Calculations on Bi₂As₂Se₃Te₃ (Cm) with PBE+D3(BJ) yield a d_avg (As site to first-shell neighbours) of 2.734 Å. Calculations on GaAl₂B₃As₆ (P3m1) with DFT (r2SCAN) (remark: doubtful: the result may have an error that comes from the set-up or the analysis) yield a d_avg (As site to first-shell neighbours) of 2.259 Å. With PBE+D3(BJ), we obtain for As₄O₄SeTe (C2/m) a d_avg (As site to first-shell neighbours) of 2.161 Å. With DFT (r2SCAN), we obtain for ScAl₂B₅As₈ (Cm) a d_avg (As site to first-shell neighbours) of 2.210 Å. Calculations on In₃Al₂BAs₆ (Cm) with DFT (PBE) yield a d_avg (As site to first-shell neighbours) of 2.416 Å. With DFT (LDA), we obtain for YGa₂AlAs₄ (Pm) a d_avg (As site to first-shell neighbours) of 2.510 Å. With PBE+D3(BJ), we obtain for As₂SeTe₂ (C2/m) a d_avg (As site to first-shell neighbours) of 2.757 Å. With DFT (PBE), we obtain for ScBAs₂ (Cm) a d_avg (As site to first-shell neighbours) of 2.332 Å.